Computed values

ωB97X-D3(BJ) predicts that the transition state of the gas-phase ligand exchange Mo(CH2CHCH2)Cp(CO)2 + Al(CH3)2Cl → MoCpCl(CO)2 + Al(CH2CHCH2)(CH3)2 (singlet path, step 1 of 2) has a magnitude of the imaginary vibrational frequency of 131 cm-1 and a net charge of the first reactant fragment from Hirshfeld population analysis of 0.18 e.
ωB97X-D3(BJ) gives the first-order saddle point on the gas-phase ligand-exchange pathway from AlH(C2H5)2 + SiH4 to AlH2(C2H5) + SiH3CH2CH3 (singlet path) a magnitude of the imaginary vibrational frequency of 369 cm-1, an Al···Si separation in the additional bonding contact between the reactants of 2.61 angstrom, an Al-Si Mayer bond order (extra bond between the reactants) of 0.33 and a net charge of the first reactant fragment from Hirshfeld population analysis of 0.05 e.
ωB97X-D3(BJ) predicts that the B(CH3)2(OCH3) + CH3OH → B(CH3)(OCH3)2 + CH4 TS (protolysis, gas phase) (singlet path) has a magnitude of the imaginary vibrational frequency of 1400 cm-1, a B···H separation in the additional bonding contact between the reactants of 1.49 angstrom, a B-H Mayer bond order (extra bond between the reactants) of 0.16 and a net charge of the first reactant fragment from Hirshfeld population analysis of -0.09 e.
ωB97X-D3(BJ) gives the transition state of the gas-phase protolysis Pt(CH3)CpF2 + HF → PtCpF3 + CH4 (singlet path) a magnitude of the imaginary vibrational frequency of 176 cm-1, a Pt···H separation in the additional bonding contact between the reactants of 2.08 angstrom, a Pt-H Mayer bond order (extra bond between the reactants) of 0.14 and a net charge of the first reactant fragment from Hirshfeld population analysis of 0.47 e.
ωB97X-D3(BJ) predicts that the transition state of the gas-phase protolysis MnCp2 + HCOOH → Mn(HCOO)Cp + CpH (sextet path) has a magnitude of the imaginary vibrational frequency of 1294 cm-1, a net charge of the first reactant fragment from Hirshfeld population analysis of 0.10 e and a spin density summed over the first reactant's atoms of 4.91.
ωB97X-D3(BJ) gives the transition state of the gas-phase abstraction reaction between SiH3N(CH3)2 and NH2 to give SiH3N(CH2)(CH3) and NH3 (doublet path) a magnitude of the imaginary vibrational frequency of 1377 cm-1, a net charge of the first reactant fragment from Hirshfeld population analysis of 0.10 e and a spin density summed over the first reactant's atoms of 0.42.
ωB97X-D3(BJ) predicts that the gas-phase addition TS for WOCl4 + HF → W(OH)Cl4F (singlet path) has a magnitude of the imaginary vibrational frequency of 1178 cm-1 and a net charge of the first reactant fragment from Hirshfeld population analysis of 0.03 e.
B3LYP-D4/C-PCM gives the TS of H3O⁺-assisted aqueous acid hydrolysis of the Ti–O bond in the TiF3–OTi(OH)3 cluster model of TiO2 (3 further explicit waters, etchant at 1 mol/L, hydrolysis; at this point: Ti-O breaks) a magnitude of the imaginary vibrational frequency of 93 cm-1.
ωB97X-D3(BJ) gives the transition state of the gas-phase protolysis Hf(N(CH3)2)4 + N2H4 → Hf(N(CH3)2)3(NH2NH) + HN(CH3)2 (singlet path) a magnitude of the imaginary vibrational frequency of 1133 cm-1 and a net charge of the first reactant fragment from Hirshfeld population analysis of -0.13 e.